With PBEsol, we obtain for perovskite LaYO3 (stress-free, space group Pnma, pseudocubic axes a ≤ b ≤ c, single domain at 0 K and fixed strain) (remark: a very soft mode makes the permittivity uncertain along one axis) a minimum principal static relative permittivity of 30.2, an intermediate principal component of the diagonalized static dielectric tensor of 33.2 and a largest principal zero-frequency dielectric constant of 64.6.
With LDA, we obtain for a rutile TiO2/ZrO2 (001) superlattice (3 and 3 cation planes in turn, stress-free, space group Amm2, the ideal rutile cell's axes a ≤ b, single domain at 0 K and fixed strain) (remark: the same calculation in r2SCAN+rVV10 missed its lab check; the cell is polar, so this may be a frozen ferroelectric's response; undoped rutile TiO2 comes out much too soft) a minimum principal static relative permittivity of 55.6, an intermediate principal component of the diagonalized static dielectric tensor of 69.8 and a largest principal zero-frequency dielectric constant of 204.
Calculations on anatase TiO2 with 2 La for Ti and 1 O vacancy in 8 formula units (lowest arrangement found, stress-free, space group P1, the ideal anatase cell's axes a ≤ b, single domain at 0 K and fixed strain) with LDA (remark: the same calculation in r2SCAN+rVV10 missed its lab check; the anatase cell is probably only metastable; the anatase cell is partly reconstructed) yield a minimum principal static relative permittivity of 14.5, an intermediate principal component of the diagonalized static dielectric tensor of 17.3 and a largest principal zero-frequency dielectric constant of 23.2.
Calculations on perovskite SrTiO3 with 1 Zr for Ti in 4 formula units ((111) film clamped to the lattice of SrRuO3, space group P1, pseudocubic axes a ≤ b ≤ c, single domain at 0 K and fixed strain) with PBEsol (remark: the same calculation in r2SCAN+rVV10 missed its lab check; functionals disagree over twofold along one direction; for one orientation of the dopants; the cell is polar, so this may be a frozen ferroelectric's response; omits the quantum motion that keeps real SrTiO3 non-polar) yield a minimum principal static relative permittivity of 52.1, an intermediate principal component of the diagonalized static dielectric tensor of 148 and a largest principal zero-frequency dielectric constant of 160.
With r2SCAN+rVV10 with PBEsol's Born charges and ε∞, we obtain for BaTiO3 perovskite (sp. gr. R3m, zero-stress lattice held fixed, one domain at 0 K, pseudocubic a, b, c from shortest to longest) (remark: this method missed its lab check; the cell is polar, so this may be a frozen ferroelectric's response) a minimum principal static relative permittivity of 29.2, an intermediate principal component of the diagonalized static dielectric tensor of 58.3 and a largest principal zero-frequency dielectric constant of 59.2.
Calculations on a (001) superlattice of anatase TiO2 and ZrO2 (3 and 1 cation planes in turn, stress-free, space group C2, the ideal anatase cell's axes a ≤ b, single domain at 0 K and fixed strain) with PBEsol (remark: the same calculation in r2SCAN+rVV10 missed its lab check; the cell is polar, so this may be a frozen ferroelectric's response) yield a minimum principal static relative permittivity of 22.4, an intermediate principal component of the diagonalized static dielectric tensor of 59.7 and a largest principal zero-frequency dielectric constant of 69.6.
Calculations on TiO2:Ca,H (rutile, 1 Ca_Ti + 2 H_i in 8 f.u.) (lowest-energy configuration found, relaxed at zero stress, space group Cm, ideal rutile axes a ≤ b, single domain, clamped, 0 K) with r2SCAN+rVV10 with PBEsol's Born charges and ε∞ (remark: this method missed its lab check; undoped rutile TiO2 comes out much too soft) yield a minimum principal static relative permittivity of 27.8, an intermediate principal component of the diagonalized static dielectric tensor of 47.0 and a largest principal zero-frequency dielectric constant of 101.
With PBEsol, we obtain for a (111) superlattice of perovskite SrTiO3 and BaZrO3 (3 and 1 cation planes in turn, stress-free, space group P1, pseudocubic axes a ≤ b ≤ c, single domain at 0 K and fixed strain) (remark: the same calculation in r2SCAN+rVV10 missed its lab check; functionals disagree on how polar it is; the cell is polar, so this may be a frozen ferroelectric's response; its symmetry isn't settled; omits the quantum motion that keeps real SrTiO3 non-polar) a minimum principal static relative permittivity of 190, an intermediate principal component of the diagonalized static dielectric tensor of 477 and a largest principal zero-frequency dielectric constant of 570.
With r2SCAN+rVV10 with PBEsol's Born charges and ε∞, we obtain for CaTiO3 perovskite ((110) thin film at a biaxial misfit strain of -2%, Pnma symmetry, a ≤ b in pseudocubic notation, single-domain state at 0 K, mechanically clamped) (remark: this method missed its lab check; a very soft mode makes the permittivity uncertain normal to the film; functionals disagree over twofold along one direction; r2SCAN+rVV10 overestimates undoped CaTiO3's permittivity) a minimum principal static relative permittivity of 77.8, an intermediate principal component of the diagonalized static dielectric tensor of 385 and a largest principal zero-frequency dielectric constant of 680.
With r2SCAN+rVV10 with PBEsol's Born charges and ε∞, we obtain for Al/Ta co-substituted rutile TiO2 (1 Al and 1 Ta per 8 f.u., each replacing one Ti) (most stable configuration found, pseudomorphic (110) film on SnO2, Cm symmetry, parent rutile axes a ≤ b, monodomain, 0 K, fixed strain) (remark: this method missed its lab check; functionals give different space groups; for one orientation of the dopants; the cell is polar, so this may be a frozen ferroelectric's response; undoped rutile TiO2 comes out much too soft) a minimum principal static relative permittivity of 52.3, an intermediate principal component of the diagonalized static dielectric tensor of 76.9 and a largest principal zero-frequency dielectric constant of 122.
With r2SCAN+rVV10 with PBEsol's Born charges and ε∞, we obtain for TiO2:Al (rutile, 2 Al_Ti + 1 V_O in 16 f.u.) (lowest arrangement found, (001) film at -2% biaxial strain, space group Fmm2, the ideal rutile cell's axes a ≤ b, single domain at 0 K and fixed strain) (remark: this method missed its lab check; the rutile cell can't hold a distortion that may lower it; functionals disagree over twofold along one direction; functionals disagree on whether it's polar; the cell is polar, so this may be a frozen ferroelectric's response; undoped rutile TiO2 comes out much too soft) a minimum principal static relative permittivity of 57.5, an intermediate principal component of the diagonalized static dielectric tensor of 78.9 and a largest principal zero-frequency dielectric constant of 336.
Calculations on TiO2:Al (rutile, 2 Al_Ti + 1 V_O in 8 f.u.) (fully strained single-domain (110) epilayer on SnO2, lowest-energy configuration sampled, SG P1, axes as in ideal rutile, a ≤ b, at 0 K and constant strain) with r2SCAN+rVV10 with PBEsol's Born charges and ε∞ (remark: this method missed its lab check; the cell is polar, so this may be a frozen ferroelectric's response; undoped rutile TiO2 comes out much too soft) yield a minimum principal static relative permittivity of 31.0, an intermediate principal component of the diagonalized static dielectric tensor of 50.4 and a largest principal zero-frequency dielectric constant of 57.6.
Calculations on perovskite SrHfO3 with 1 Hf vacancy and 2 O vacancies in 8 formula units (lowest arrangement found, stress-free, space group P1, pseudocubic axes a ≤ b ≤ c, single domain at 0 K and fixed strain) with LDA (remark: the same calculation in r2SCAN+rVV10 missed its lab check) yield a minimum principal static relative permittivity of 20.8, an intermediate principal component of the diagonalized static dielectric tensor of 21.1 and a largest principal zero-frequency dielectric constant of 25.8.
With r2SCAN+rVV10 with PBEsol's Born charges and ε∞, we obtain for (Ba, Ta) co-doped anatase TiO2 (1 Ba_Ti + 2 Ta_Ti in 8 f.u.) (minimum-energy configuration among those examined, no residual stress, sp. gr. P2, anatase parent-cell axes (a ≤ b), monodomain at constant strain and 0 K) (remark: this method missed its lab check) a minimum principal static relative permittivity of 19.5, an intermediate principal component of the diagonalized static dielectric tensor of 30.7 and a largest principal zero-frequency dielectric constant of 42.1.
Calculations on Mg-substituted SrTiO3 perovskite (1 Mg replacing Ti, 1 O vacancy, 4-f.u. cell) (most stable configuration found, fully relaxed, Pm symmetry, pseudocubic a ≤ b ≤ c, clamped single-domain values at 0 K) with LDA (remark: the same calculation in r2SCAN+rVV10 missed its lab check; a very soft mode makes the permittivity uncertain along one axis; the cell is polar, so this may be a frozen ferroelectric's response; omits the quantum motion that keeps real SrTiO3 non-polar) yield a minimum principal static relative permittivity of 56.2, an intermediate principal component of the diagonalized static dielectric tensor of 68.9 and a largest principal zero-frequency dielectric constant of 156.
With r2SCAN+rVV10 with PBEsol's Born charges and ε∞, we obtain for a rutile TiO2 supercell (8 formula units) with 1 S substituting for O (stress-free, space group Cm, the ideal rutile cell's axes a ≤ b, single domain at 0 K and fixed strain) (remark: this method missed its lab check; the cell is polar, so this may be a frozen ferroelectric's response; undoped rutile TiO2 comes out much too soft) a minimum principal static relative permittivity of 31.7, an intermediate principal component of the diagonalized static dielectric tensor of 104 and a largest principal zero-frequency dielectric constant of 104.